Calculated properties

1. Ba2MgP2 (Cmc21): r2SCAN+rVV10 and r2SCAN peak center of the strongest Raman line 89 cm^-1, Raman peak area percent (strongest line) 35, scattering efficiency per unit path length and solid angle of the strongest Raman peak 1100 ×10⁻⁹ per cm per sr, total Raman scattering efficiency S 3200 ×10⁻⁹ per cm per sr, ⟨ε∞⟩ 7.56
2. KEuMo2O8 (potassium europium double molybdate) (P-1), evaluated at temperature T = 300 K: r²SCAN 50% quantile of the κL-weighted phonon frequency distribution 44 cm^-1, 90% quantile of the κL-weighted phonon frequency distribution 239 cm^-1
3. ordered ScSe0.25S0.75 (Cmmm): r²SCAN Eliashberg coupling constant λ 0.53, relative contribution of the three lowest phonon branches to λ 23 %, superconducting transition temperature 1.9 K, anisotropic superconducting transition temperature 2.3 K, critical temperature Tc estimated with McMillan's equation 2.1 K, Allen–Dynes Tc 2.1 K
4. gamma′-gallium(II) selenide, evaluated at temperature T = 600 K: r2SCAN+rVV10 lattice thermal conductivity 6.8 W/m-K, lattice thermal conductivity κ_pure of isotopically pure material 6.9 W/m-K, lattice thermal conductivity at a grain size of 100 nm 4.2 W/m-K, phonon thermal diffusivity Dph 4.1 mm²/s, constant-volume heat capacity 1.66 MJ/(m³ K), Cv-weighted anharmonic phonon linewidth as % of frequency 1.7